When a neutral H interstitial in K₂HN₃C₃O₃ (Cmcm, orthorhombic) (periodic cell with 24 atoms) is calculated with TASK, the total spin magnetic moment of the cell is 1 μB and the largest atomic spin magnetic moment is 0.343 μB. We ran r2SCAN on PuSF (P4/nmm, tetragonal) and found that its net magnetic moment μ is 1.67 μB/atom. We ran MACE-MPA-0 (machine-learned potential) on a Sb dopant on a Sn site in SrSnO₃ (R3̄c, rhombohedral) (substituted fraction x = 1/8) and found that its substitution energy E_sub is 0.41 eV. We ran HSE03 on the (110) surface of Ni4AgAl5 (P4/mmm) (4.1 Å film) (remark: doubtful) and found that its electronic density of states near the Fermi level (within about 0.2 eV) is 0.456 states/eV per atom. We ran HSE06 on Cd₃PbSnSe₂Te₃ (C2, monoclinic) (remark: doubtful: it includes the strain energy of another functional's geometry) and found that its formation enthalpy is -0.43 eV per atom. When a sheet of ordered Hf₀.₄Zr₀.₆S₁.₄Se₀.₆ (Cm, monoclinic) (number of layers: 2) is calculated with rVV10, the cleaving energy is 0.40 J/m2. We ran vdW-DF2 on an Ir dopant on a Ru site in HfRuCo₂B (P2/m, monoclinic) (substituted fraction x = 1/6) and found that its electronic density of states near the Fermi level (within about 0.4 eV) is 0.489 states/eV per atom, its spin polarization ratio near the Fermi energy is -28.74 %, its total spin magnetic moment of the cell is 4.553 μB and its largest atomic spin magnetic moment is 0.433 μB. When Pd2Ni6N (Fm-3m) is calculated with PBEsol, the calculated bandgap energy is 0.00 eV. We ran PBEsol on a Ru dopant on a Rh site (site 1 of 2) in Rh₃Ni₂CuAl₆ (C2/m, monoclinic) (substituted fraction x = 1/9) and found that its electronic density of states near the Fermi level (within about 0.4 eV) is 0.442 states/eV per atom. We ran HSE06 on Fe5BrO8 (Pmm2) (far pair) (remark: doubtful: the run may have ended in a false, metastable or unconverged electronic or spin state) and found that its electronic density of states near the Fermi level (within about 0.4 eV) is 0.026 states/eV per atom, its spin polarization ratio near the Fermi energy is -58.64 % and its total spin magnetic moment of the cell is 34 μB. We ran PET-OMat-S+D3(BJ) (machine-learned potential) on Cd substituting for Al in CaAlB3O7 (Cmme) (1 in 4) and found that its substitution energy E_sub is 6.98 eV. We ran r2SCAN+D3(BJ) on a sheet of WMo₂S₄Te₂ (Cm, monoclinic) (number of layers: 2) and found that its electron affinity χ is 3.90 eV. We ran r2SCAN on a Pb dopant on a Sn site in PdAgSn₄ (P4/mmm, tetragonal) (substituted fraction x = 1/16) (remark: doubtful) and found that its electronic density of states near the Fermi level (within about 0.4 eV) is 0.445 states/eV per atom. We ran r2SCAN on a neutral Cu vacancy in CuSeO₄ (C2/c, monoclinic) (periodic cell with 36 atoms) and found that its mean outward NN displacement Δr around the defect is 0.189 angstrom and its maximum atomic displacement in the host lattice is 0.314 angstrom. When Hf₃Rh₂NiGa₃ (P31m, trigonal) is calculated with r2SCAN, the electronic density of states near the Fermi level (within about 0.4 eV) is 0.462 states/eV per atom. When the ordered Na₀.₅Li₀.₅BeAs(112̄0) surface (P3̄m1, trigonal) (t_film = 7.6 Å) is calculated with TASK, the electron affinity χ is 2.23 eV. We ran MACE-MPA-0 (machine-learned potential) on Ga substituting for Al (site 4 of 4) in ScHf2Al9 (P4/mmm) (1 in 36) and found that its substitution energy E_sub is -0.02 eV. When the SrLaCo(100) surface (Cmcm, orthorhombic) (t_film = 7.8 Å) is calculated with PBEsol, the workfunction is 2.62 eV. We ran HSE06+D3(BJ) on WMo2S3Se3 (P3m1) and found that its calculated largest eigenvalue gap in the neighborhood of the Fermi level is 1.257 eV and its calculated energy of the lowest unoccupied state relative to the highest occupied state is 1.257 eV. When a Sb dopant on a Ge site in La₃In₄Ge (I4/mcm, tetragonal) (substituted fraction x = 1/4) is calculated with r2SCAN+SOC, the substitution energy E_sub is -1.11 eV. When the PtNiZn₃(001) surface (C2/c, monoclinic) (t_film = 6.4 Å) is calculated with vdW-DF-cx, the workfunction is 4.40 eV. We ran r2SCAN on LaCr₂P₂ (I4/mmm, tetragonal) and found that its electronic density of states near the Fermi level (within about 0.2 eV) is 0.704 states/eV per atom, its spin polarization ratio near the Fermi energy is -26.28 % and its largest atomic spin magnetic moment is 2.254 μB. We ran HSE06 on the LuAgTe₂(101̄0) surface (P3̄m1, trigonal) (t_film = 11.1 Å) and found that its electron affinity χ is 4.05 eV. When MnFe₂Ni (I4/mmm, tetragonal) is calculated with PBEsol (remark: doubtful), the formation enthalpy is -0.03 eV per atom.